With SCAN, we obtain for NbMo3 (P2/m) a density of states within about 0.2 eV of the Fermi level of 0.456 states/eV per atom and a mean Fermi velocity of 7.500 10⁵ m/s. With DFT-PBE, we obtain for CaAgCoAs2 (I-4m2) ((001)-plane biaxial strain: -0.5%) a lattice constant a of 4.163 Å, a lattice constant c of 11.03 Å, a density of 6.201 g/cm³, a mean distance to the nearest neighbour of 2.674 Å, a shortest distance from Co to its first shell of neighbours of 2.538 Å and a longest distance from Co to its first shell of neighbours of 2.538 Å. Calculations on a sheet of WS2 with revPBE yield an electron affinity of 3.86 eV. With DFT-PBEsol, we obtain for Mg2SnGeO6 (R3) a calculated smallest direct gap of 2.725 eV.